Task: estimate the RPBE result for F at the asymmetric 52.2° grain boundary (3 -4 0)/(2 -11 10) (Σ75) in bcc Mo (lowest arrangement found, 2.69 solute atoms per nm²) (remark: not checked against measurements; the solute changed the boundary's structure; a lower structure may exist).
Answer: E$_{seg}$ relative to the most stable site in bulk Mo, averaged per solute atom (negative if bound) -3.21 eV